{"compound": "Ga₃In₄As₆Sb", "space_group": "R3m", "system": "neutral gallium monovacancy (next to 3 As and 1 Sb), relative to the pure elements, supercell of 42 atoms", "method": "SevenNet-l3i5 (machine-learned potential)", "energy of formation [eV]": 1.78}